Q: What does HISS give for H interstitial (H_i) near the interface, o-Hf0.5Zr0.5O2(100) on a-Al2O3 (d = 5.4 Å from interface 2 into a-Al2O3, bonding: 1 O (q = +1), 2 Al (q = -1)) (remark: one site in one model; its depth differs with its charge; the same calculation in HSE06 missed its lab check)?
A: The transition level above valence band of orthorhombic Hf0.5Zr0.5O2 (+1/-1) is 4.56 eV.

Q: What does HISS give for an O vacancy plus H close to the interface between orthorhombic-phase Hf0.5Zr0.5O2(100) and amorphous SiO2 (z = 5.7 Å into amorphous SiO2, with z = 0 at interface 1) (remark: one site in one model; the passivant doesn't stay bonded at the defect; includes a wider rearrangement of the stack; the same calculation in HSE06 missed its lab check)?
A: The transition level above valence band of orthorhombic Hf0.5Zr0.5O2 (+3/+1) is 2.82 eV.